Computed values

Within r²SCAN, neutral antisite manganese on the silver sublattice (MnAg) in AgMnSe₂ (space group P3̄m1, no. 164) (36 atoms per supercell) is found to have a mean radial shift ⟨Δr⟩ of the defect's first neighbours (negative if inward) of -0.048 Å and a greatest distance moved by any host atom of 0.081 Å.
A neutral aluminum-site vacancy (VAl) in CuAlSe₂ (space group P4₂/m, no. 84) (32 atoms per supercell) was studied in r²SCAN, where its mean radial shift ⟨Δr⟩ of the defect's first neighbours (negative if inward) equals 0.058 Å and its greatest distance moved by any host atom equals 1.392 Å.
Within r²SCAN, a neutral silver-site vacancy (VAg) in Pd₂AgCu₅ (space group I4/mmm, no. 139) (32 atoms per supercell) is found to have a mean radial shift ⟨Δr⟩ of the defect's first neighbours (negative if inward) of -0.073 Å and a greatest distance moved by any host atom of 0.081 Å.
Within r²SCAN, neutral antisite manganese on the cobalt sublattice (MnCo) in MnFe₄Co (space group P3m1, no. 156) (54 atoms per supercell) is found to have a mean radial shift ⟨Δr⟩ of the defect's first neighbours (negative if inward) of -0.009 Å and a greatest distance moved by any host atom of 0.012 Å.
A neutral palladium-site vacancy (VPd) in PdF₃ (space group R3̄c, no. 167) (32 atoms per supercell) was studied in r²SCAN, where its mean radial shift ⟨Δr⟩ of the defect's first neighbours (negative if inward) equals 0.224 Å and its greatest distance moved by any host atom equals 0.237 Å.
Within r²SCAN, a neutral Pd-on-Mg antisite in MgTi2Pd4Zn (space group R-3m) (32-atom cell) is found to have a mean radial shift ⟨Δr⟩ of the defect's first neighbours (negative if inward) of 0.073 Å and a greatest distance moved by any host atom of 0.097 Å.
A neutral thallium-site vacancy (VTl) in ThTl₂F₆ (space group P6̄2m, no. 189) (27 atoms per supercell) was studied in r²SCAN, where its mean radial shift ⟨Δr⟩ of the defect's first neighbours (negative if inward) equals 0.155 Å and its greatest distance moved by any host atom equals 0.401 Å.
Within r²SCAN, a neutral oxygen-site vacancy (VO) in IrCoPbO₆ (space group P312, no. 149) (27 atoms per supercell) is found to have a mean radial shift ⟨Δr⟩ of the defect's first neighbours (negative if inward) of 0.102 Å and a greatest distance moved by any host atom of 0.335 Å.